According to r2SCAN, diiron arsenide in R-3m, no. 166 has a total magnetic moment per atom of 0.00 μ_B/atom.
At the HSE06 level, Cu3PS4 in Pmn21 shows a total magnetic moment per atom of 0.00 μ_B/atom.
At the r2SCAN level, LiTaWO6 in P42nm shows a total magnetic moment per atom of 0.00 μ_B/atom.
According to r2SCAN+U+rVV10, Nb3CuO8 in P21/m, no. 11 has a total magnetic moment per atom of 0.00 μ_B/atom.
At the r2SCAN level, ReBa2TlO6 in I4/m, no. 87 shows a total magnetic moment per atom of 0.00 μ_B/atom.
According to r2SCAN, SnInScBa2O3 in P4/nmm, no. 129 has a total magnetic moment per atom of 0.00 μ_B/atom.
According to r2SCAN+rVV10, Ag2GeS3 in Pnnm, no. 58 has a total magnetic moment per atom of 0.00 μ_B/atom.
At the r2SCAN level, Rb2Hg3C22 in P2/m shows a total magnetic moment per atom of 0.00 μ_B/atom.